First-principles data

r²SCAN+rVV10 run on Si2H6 on NH2/H-terminated Si(100)-(2×1), one of each per dimer, with the NH2 groups all on one side of the dimer row, intact molecule, surface coverage 0.85 nm^-2 (remark: at best metastable, as a reacted form is lower in r2SCAN+rVV10) finished: vacuum level shift on adsorption = 0.17 eV